Computed values

Compound	Space group	Functional	Result
Ca6Cu2Ga	Immm	DFT-r2SCAN	plasma frequency 2.31 eV; rms Fermi velocity 3.07 ×10⁵ m/s; resistivity times mean free path 32.5 ×10⁻¹⁶ Ω m²; lowest plasma frequency 1.73 eV; highest plasma frequency 3.07 eV; resistivity times mean free path along best axis 21.0 ×10⁻¹⁶ Ω m²
MoNi9Sn2	P4/mmm	DFT-r2SCAN	plasma frequency 2.49 eV; rms Fermi velocity 1.88 ×10⁵ m/s; resistivity times mean free path 16.3 ×10⁻¹⁶ Ω m²; lowest plasma frequency 2.19 eV; highest plasma frequency 2.62 eV; resistivity times mean free path along best axis 14.6 ×10⁻¹⁶ Ω m²
BaIn4F12	No. 229	DFT-r2SCAN	plasma frequency 2.34 eV; rms Fermi velocity 5.90 ×10⁵ m/s; resistivity times mean free path 55.1 ×10⁻¹⁶ Ω m²
NdZn2	Imma	DFT-r2SCAN	plasma frequency 3.81 eV; rms Fermi velocity 3.79 ×10⁵ m/s; resistivity times mean free path 14.1 ×10⁻¹⁶ Ω m²; lowest plasma frequency 3.50 eV; highest plasma frequency 4.00 eV; resistivity times mean free path along best axis 13.0 ×10⁻¹⁶ Ω m²